Simulation summary

PBEsol gives the point defect Mg_Si in Ag₂ZnSiO₄ (space group No. 7) (on 1 of 4 sublattice sites) a calculated widest gap near the Fermi level of 0.604 eV and a calculated gap between filled and empty levels of 0.000 eV.